Calculated properties

With PBEsol, we obtain for SrCuPdGa2 [I-4m2] a ρλ along the c-axis of 16.25 10⁻¹⁶ Ω m².

Calculations on Cu2TiSTe2 [C2/m] with PET-OMat-S (machine-learned potential) yield a bulk elastic modulus of 42 GPa.

Calculations on ordered Ga0.5Al0.5P [P3m1] (+1.2% shear strain between [1-100] and [0001]) with PBEsol (remark: without LO-TO splitting) yield a highest-frequency Γ mode without LO–TO splitting of 437 1/cm.

With PET-OMat-S (machine-learned potential), we obtain for Pb3ZnS2Te2 [R3m] a ΔHf of -0.4 eV/atom.

Calculations on Rh3Pt [I4/mmm] with r2SCAN yield a volume of 14 A^3/atom.

With r2SCAN, we obtain for potassium diiodoaurate(I) [C2/m] a volume of 43 A^3/atom.

With PET-MAD-S 1.6 (machine-learned potential), we obtain for Fr2LuAgBr6 [Fm-3m] (+0.75% uniaxial strain along [110]) a volume of 35 A^3/atom.

With HSE06, we obtain for LaAuCu4 [F-43m] a ν (Hill average) of 0.393, a polycrystalline longitudinal elastic wave velocity vl of 3.590 km s⁻¹, a shear sound speed (polycrystalline) of 1.507 km s⁻¹ and an elastic Debye temperature θD of 200.4 K.

Calculations on Ta3N [P-6m2] with rVV10 yield a density of states N(E) averaged over approximately EF ± 0.2 eV of 0.745 states/eV per atom and an average electron speed at the Fermi level of 3.801 10⁵ m/s.

With r2SCAN, we obtain for 10H-zinc(II) sulfide (-2.4% biaxial strain in the (0001) plane) a lattice constant a of 3.718 angstrom, a unit-cell edge length c of 31.61 angstrom, a crystallographic density Dx of 4.275 g/cc, an average nearest-neighbor distance ⟨dNN⟩ of 2.305 angstrom, a minimum first-shell coordination distance d_min of S of 2.304 angstrom and a first-shell S bond distance (max.) of 2.326 angstrom. Experiment gives unstrained ZnS (phase not stated) a density of 4100 kg/m³ (Ag-activated scintillator). Experiment gives unstrained ZnS (wurtzite 10H, P63mc) a = 3.824, c = 31.2 Å.

Calculations on ordered Ti0.5Zr1.5Ga [Fmm2] with r2SCAN yield a density of states N(E) averaged over approximately EF ± 0.2 eV of 0.929 states/eV per atom, a polarization-averaged intraband plasma energy of 3.419 eV and a (ρλ)_avg over directions of 14.59 10⁻¹⁶ Ω m².

With PBEsol, we obtain for Cs2TaSCl5 [I4mm] an elastic stiffness c13 of 7.57 GPa, an elastic stiffness c33 of 16.11 GPa, an elastic stiffness c44 of 6.29 GPa, a ν (Hill average) of 0.280, a polycrystalline longitudinal elastic wave velocity vl of 2.186 km s⁻¹ and a shear sound speed (polycrystalline) of 1.208 km s⁻¹.

With mBEEF, we obtain for Al4N2PAs [I-4] a calculated energy band gap of 1.7 eV.

With HSE06, we obtain for zinc tungsten oxide [C2/c] a calculated energy band gap of 4.6 eV.

With HISS, we obtain for VRh3 [Pm-3m] (+2.4% uniaxial strain along [001], other dimensions held) (remark: without LO-TO splitting) a highest-frequency Γ mode without LO–TO splitting of 252 1/cm.

With LDA, we obtain for Ga2Al4N3As3 [Pmm2] a density of states N(E) averaged over approximately EF ± 0.4 eV of 0.072 states/eV per atom.